C2H4 adsorbed on fluorinated anatase TiO2(101), with 5.2 terminal F and 5.2 bridging F per nm², coverage 0.86 per nm², intact
functional: r2SCAN+rVV10
remark: not checked against measurements
electronic adsorption energy ΔE_ads, exothermic negative: -0.23 eV

CCHCHCHC* decomposition to CHCHCHC* + C* on Mo/Si-terminated MoSi2 (110) of the tetragonal polymorph
functional: r2SCAN+rVV10//rev-vdW-DF2
remark: the same calculation in rev-vdW-DF2 missed its lab check
forward activation barrier from the adsorbed reactant: 1.18 eV

aqueous conversion of [SnCl2(H2O)] (trigonal pyramidal, singlet) to [SnCl2(H2O)2] (seesaw, singlet), balanced with H2O(l)
functional: LC-ωPBE-D3(BJ)/SMD//B3LYP-D4 with no outer waters
remark: not checked against measurements
Gibbs energy change under standard-state conditions at 25 °C: 5.4 kJ mol⁻¹

tetragonal (P42/nmc) HfO2 with Ba on 3.12% of the cation sites and Mo on 3.12% of the cation sites, stress-free, one quasi-random Hf30BaMoO64 cell
functional: r2SCAN+rVV10
effective coordination number of O: 3.1
mean O bond length: 2.114 Å

single Cd atom on freestanding 1H-MoTe2 monolayer with an Te divacancy formed by removing the top and bottom Te atoms of one column
functional: rev-vdW-DF2 on r2SCAN+rVV10 geometries
remark: not checked against measurements; may not be converged; at its deepest site the atom has taken the place of one Mo, which it pushed off
E_b for penetration through the sheet, from the most stable site: 0.84 eV

α-quartz SiO2(10-10) with 7.6 vicinal silanols per nm², after adsorbing 3.1 HCl per nm², removal of one surface atom as H2O(g), cell area 1.31 nm²
functional: r2SCAN+rVV10
remark: not checked against measurements; an upper bound
ΔE_removal at the most favorable site found, with any ligands drawn from the surface: 0.99 eV

amorphous Si3N4 with 4.3 NH2 and 4.3 NH per nm², band of the N-H stretch of NH bonded to Hf and Si (one mode per cell) at the reacting site after the step N-H* + Hf(NMe2)4 → N-Hf(NMe2)3* + HNMe2, 1.2 nm² cell
functional: r2SCAN+rVV10
remark: not checked against measurements; one small patch, and a learned potential made the glass; the product may have lower forms
per-cell infrared absorption intensity for light polarized normal to the surface: 0.6 km/mol

amorphous In-Zn oxide (In:Zn = 1:3), O atom (bonded to 1 In and 3 Zn; 3.08 Å from the defect) at an O vacancy (charge +2; the missing O was bonded to 1 In and 3 Zn; nearest metals Zn at 2.4 Å, In at 2.4 Å, Zn at 2.5 Å, Zn at 2.7 Å and Zn at 2.9 Å)
functional: HSE06 on r2SCAN geometries
remark: such values missed their lab check; a learned potential made the glass
¹⁷O quadrupole coupling C_Q (eQV_zz/h): 2.46 MHz

splitting of an adsorbed C2H4 molecule into 2 CH2 adspecies on Co/Si-terminated CoSi2(110)
functional: RPBE//rev-vdW-DF2
remark: not checked against measurements
ΔE_rxn (species adsorbed separately): -0.05 eV

ferroelectric o-phase (Pca21) ZrO2 (111) layer between two grounded Ru (0001) contacts, 6 cation planes thick, hcp Ru strained to fit the film, abrupt single-domain model, polarization counted from cubic fluorite, with 1/2 O removed for each outermost cation at its top interface, polarized away from the top interface, planes counted from the interface that the polarization points away from
functional: r2SCAN+rVV10
remark: not checked against measurements
mean QTAIM charge of the cations in cation plane 1: 2.40 e
mean QTAIM charge of the cations in cation plane 2: 2.68 e
mean QTAIM charge of the cations in cation plane 3: 2.68 e
mean QTAIM charge of the cations in cation plane 4: 2.68 e
mean QTAIM charge of the cations in cation plane 5: 2.68 e
mean QTAIM charge of the cations in cation plane 6: 2.51 e

alpha-quartz GeO2 (P3121), Mg on Ge's site, net spin 1 μB at charge +1 and 0 μB at charge 0
functional: HSE06 + one-dimensional multiphonon theory
remark: it has rearranged away from the named sites; the same atoms are lower as another defect; the carrier moves to other atoms on the way, and a lower barrier may exist; such values missed their lab check badly, and real capture can be far faster
σ_p (direct multiphonon, 300 K, q = 0): 2.1e-16 cm²
σ_p (direct multiphonon, 150 K, q = 0): 2.3e-16 cm²
σ_p (direct multiphonon, 450 K, q = 0): 2.3e-16 cm²
hole capture coefficient C_p at room temperature by direct multiphonon capture, initial charge state 0: 7.7e-10 cm³/s
activation energy of the hole capture cross section near 300 K for charge state 0: 0.00 eV

gaseous SiH3(OCH2CF3), name: (2,2,2-trifluoroethoxy)silane
functional: binary-encounter-Bethe (BEB) theory on Hartree-Fock orbitals with an ωB97M-V threshold
remark: this method missed its lab check
maximum of the total ionization cross section σ_ion(E) for electron collisions: 11.1 Å²